- hydroxylated monoclinic HfO2(-111), with 2.3 terminal OH and 2.3 bridging OH per nm², surface Hf atom (bonded to 6 O and H, and to C of the adsorbate; 1.5 Å below the adsorbate-free surface's top heavy atom; one of 2 alike) beside intact adsorbed AlMe3, coverage 0.76 per nm²: r2SCAN on r2SCAN+rVV10 geometries ground-state partial charge on Hf from Bader analysis 2.63 e, final-state partial charge on Hf from Bader analysis, including the charge of the core hole 2.73 e, CLS_max − CLS_min for Hf 4f7/2 over like atoms (initial state) 0.14 eV